| Crystal | Case | Theory | Bader charge of P (average) [e] | Bader charge of Hf (average) [e] | Bader charge of Zr (average) [e] | Bader charge of O (average) [e] |
|---|---|---|---|---|---|---|
| monoclinic (P21/c) Hf0.5Zr0.5O2 with P on 12.5% of the cation sites and compensating vacancies on 3.12% of the cation sites | stress-free, one quasi-random Zr14Hf13P4O64 cell | r²SCAN+rVV10 | 3.80 | 2.72 | 2.68 | -1.38 |